{"compound": "vapor-phase ligand metathesis of WOF4 with In(CH3)3 giving WO(CH3)F3 and In(CH3)2F", "method": "r²SCAN-D4//ωB97X-D3(BJ)", "remark": "not checked against measurements", "H(TS) − ΣH(isolated starting reactants) at 298 K for step 1 of 2 on the singlet path [kJ mol⁻¹]": -34.6}
{"compound": "vapor-phase ligand metathesis of W(CH3)3F3 with Al(CH3)3 giving W(CH3)4F2 and Al(CH3)2F", "method": "ωB97M-V//ωB97X-D3(BJ)", "remark": "not checked against measurements", "H(TS) − ΣH(isolated starting reactants) at 298 K for step 1 of 2 on the singlet path [kJ mol⁻¹]": -49.4}
{"compound": "the gas-phase silylation Pt(CH3)2(cod) + Si2Cl6 → Pt(SiCl3)(CH3)(cod) + SiCl3CH3", "system": "cod: 1,5-cyclooctadiene", "method": "PBE0-D3(BJ)//ωB97X-D3(BJ)", "remark": "not checked against measurements; part of the path wasn't followed, so the barrier may be higher", "H(TS) − ΣH(isolated starting reactants) at 298 K for step 2 of 2 on the singlet path [kJ mol⁻¹]": -27.4}
{"compound": "the gas-phase ligand exchange MoH(O)2Cl + AlH3 → MoH2(O)2 + AlH2Cl", "method": "ωB97M-V//ωB97X-D3(BJ)", "remark": "not checked against measurements; one step's saddle wasn't found in DFT", "H(TS) − ΣH(isolated starting reactants) at 298 K for step 1 of 2 on the singlet path [kJ mol⁻¹]": -90.5}
{"compound": "gas-phase ligand exchange Ni(EtCp)2 + Al(CH3)3 → Ni(EtCp)(CH3) + Al(EtCp)(CH3)2", "method": "PW6B95-D3(BJ)//ωB97X-D3(BJ)", "remark": "not checked against measurements", "TS enthalpy at 298 K vs. separated reactants (triplet path, step 1 of 2) [kJ mol⁻¹]": 19.4}
{"compound": "the gas-phase oxidative addition CuI + N2H4 → Cu(NH2)2I", "method": "PBE0-D3(BJ)//ωB97X-D3(BJ)", "remark": "the same calculation in ωB97M-V missed its lab check on activation energies; spin-contaminated; part of the path wasn't followed, so the barrier may be higher", "enthalpy barrier at 298 K for the singlet channel relative to the free reactants [kJ mol⁻¹]": 11.3}
{"compound": "gas-phase ligand exchange Rh(hfac)(CO)2 + AlH(CH3)2 → RhH(CO)2 + Al(hfac)(CH3)2", "system": "hfac: hexafluoroacetylacetonate", "method": "ωB97M-V//ωB97X-D3(BJ)", "remark": "not checked against measurements", "H(TS) − ΣH(isolated starting reactants) at 298 K for step 1 of 2 on the singlet path [kJ mol⁻¹]": -30.9}
{"compound": "vapor-phase ligand metathesis of RhCl(CO)2 with GeH4 giving RhH(CO)2 and GeH3Cl", "method": "CCSD(T)//ωB97X-D3(BJ)", "remark": "not checked against measurements; its basis overbinds saddles with such heavy atoms, so the barrier is probably too low", "H(TS) − ΣH(isolated starting reactants) at 298 K for step 2 of 2 on the singlet path [kJ mol⁻¹]": -31.1}
{"compound": "gas-phase oxidative-addition pathway from Pt(CH3)2(CO) + HBr to PtH(CH3)2Br(CO)", "method": "PW6B95-D3(BJ)//ωB97X-D3(BJ)", "remark": "the same calculation in ωB97M-V missed its lab check on activation energies; part of the path wasn't followed, so the barrier may be higher", "enthalpy barrier at 298 K for the singlet channel relative to the free reactants [kJ mol⁻¹]": -30.9}
{"compound": "the gas-phase ligand exchange Ta(CH3)3Cl2 + Zn(C2H5)2 → Ta(C2H5)(CH3)2Cl2 + Zn(C2H5)(CH3)", "method": "ωB97M-V//ωB97X-D3(BJ)", "remark": "not checked against measurements; DFT didn't confirm the whole path", "H(TS) − ΣH(isolated starting reactants) at 298 K for step 2 of 2 on the singlet path [kJ mol⁻¹]": 11.0}
{"compound": "the gas-phase ligand exchange HfF4 + SiCl4 → HfClF3 + SiCl3F", "method": "PBE0-D3(BJ)//ωB97X-D3(BJ)", "remark": "not checked against measurements; part of the path wasn't followed, so the barrier may be higher", "enthalpy barrier at 298 K for the singlet channel relative to the free reactants [kJ mol⁻¹]": 48.1}
{"compound": "vapor-phase ligand metathesis of RhCl(PF3)2 with SiH(CH3)3 giving RhH(PF3)2 and SiCl(CH3)3", "method": "PBE0-D3(BJ)//ωB97X-D3(BJ)", "remark": "not checked against measurements; one step's saddle wasn't found in DFT", "H(TS) − ΣH(isolated starting reactants) at 298 K for step 2 of 2 on the singlet path [kJ mol⁻¹]": -68.4}